DFT results

compound	system	method	remark	zirconium-91 principal hyperfine coupling (smallest in magnitude) [MHz]	⁹¹Zr hyperfine interaction tensor eigenvalue of second-largest magnitude [MHz]	largest-magnitude principal value of the ⁹¹Zr hyperfine tensor [MHz]
monoclinic ZrO2	O-site Cl paired with Zr-site Sc, charge +1, spin 1/2, on the O site with 3 Zr at a mean 2.09 Å, about C1 symmetry, nucleus: Zr with 7 O at 2.06 to 2.26 Å, 2.26 Å from the atom with the most spin	HSE06	this charge is never the stable one; the isotropic part is numerically unsure by about 3 MHz; the isotropic part lacks core polarization	6.76	6.94	7.99